Computed values

* barium disilicide, (11-20)-oriented slab, ca. 10 Å thick: GGA-PBE density of states within about 0.2 eV of the Fermi level 0.304 states/eV per atom
* In2GaAl2P5 (space group R3m, #160), (11-20) facet, film thickness 8.0 Å: PET-MAD-S 1.6 (machine-learned potential) surface energy 0.8 J/m²